DFT results

the reactant complex of the gas-phase ligand exchange Ir(acac)(CO)2 + BH3 → IrH(CO)2 + BH2OC(CH3)(CHC(CH3)(O)), singlet; acac: acetylacetonate / ωB97X-D3(BJ) / boron–oxygen distance for the bond that the reaction forms 3.21 Å / Mayer bond index of the B-O bond that the reaction creates 0.00